Simulation summary

With r²SCAN, we obtain for ZnCa (space group No. 63) (+2.4% shear strain between [100] and [010]) a density of electronic states g(E) within roughly 0.2 eV on either side of the Fermi level of 0.748 states/eV per atom, an energy relative to the unstrained structure of 0.906 meV per atom and a shearing stress (τ) of 0.461 GPa.